1. thermal ALD of Ru on Ru(10-15) from Ru(tmm)(CO)3, then O2, doses: 10 Pa for 2 s then 100 Pa for 10 s, with 5 s purges, tmm: trimethylenemethane: a mean-field microkinetic model on rev-vdW-DF2 (worse than guessing on published processes) (remark: this model missed its lab check; every site acts as a step edge in the model; the precursor already loosens a ligand as it lands; the model has no sink for the precursor's carbon, so any that stays limits growth; saturation is unsure, as dense layers rebuild the surface; no growth of Ru, with solid RuO2 favoured; that may be false, as this functional puts deposition too far uphill) net Ru growth per cycle (100 °C) 0.00 atoms/nm²